Simulation summary

We ran HSE06 on r2SCAN geometries on a Zn atom (bonded to 4 O; 3.86 Å from the defect) at an O vacancy holding one H (charge -1; as H on metal; the missing O was bonded to 2 Ga and 1 Zn; nearest metals Ga at 1.5 Å, Ga at 1.6 Å, Zn at 2.0 Å, Ga at 3.5 Å and Zn at 3.5 Å) in amorphous oxide with a metal composition of In:Ga:Zn = 1:3:2 (remark: such values missed their lab check; a learned potential made the glass; metals trap two of the electrons, and in HSE06 such forms are almost never as stable as charge +1) and found that its quadrupole coupling C_Q of ⁶⁷Zn is 23.0 MHz.
When the reaction Mg* + 2 Cl* + 2 H2O(g) → Mg vacancy + Mg(OH)2(g) + 2 HCl(g) at a top Mg atom (originally bonded to 5 Cl) on MgCl$_2$ (10-14) (simulation cell with a 1.56 nm² cross-section parallel to the surface) is calculated with r2SCAN+rVV10 (remark: this method missed its lab check on which materials etch), the overall reaction energy per atom removed is 5.15 eV.
When H interstitial near the Si(001) interface with Al$_2$O$_3$ (1.0 Å into a-Al$_2$O$_3$ from interface 2, where Al$_2$O$_3$ meets the lower (001) face of Si, +1 charge: 1 O neighbour(s), -1 charge: 1 Si neighbour(s)) is calculated with HSE06 (remark: one site in one model; its rebonding leaves an atom further out short of a bond; its depth differs with its charge; this method missed its lab check), the effective correlation energy U (charge 0) is -2.55 eV.
We ran PBEsol at r2SCAN's lattice on the point defect $\mathrm{N_{O}}$ in rutile GeO$_2$ (P4$_2$/mnm, No. 136) (charge -1, C2v symmetry, local vibrational mode: the only one) (remark: its lab check passed, but had no case like this) and found that its harmonic wavenumber is 979 cm-1.